Crystal	System	Theory	Remark	Bader atomic charge Q of the attacked silicon centre [e]	Bader charge of the leaving hydrogen [e]
a-SiCN:H with 39 at.% H (modeled as Si₃₆N₂₂C₂₈H₅₄)	reaction Si-H + NH3 → Si-NH2 + H2 of one molecule with one Si-H bond, at one 1.5 Å bond picked for a low transition state, with the attacked Si bonded to 2 H, 1 N and 1 C, and the leaving H to 1 Si, before the molecule comes	r2SCAN+rVV10	the glass is a bond-switching model	2.79	-0.68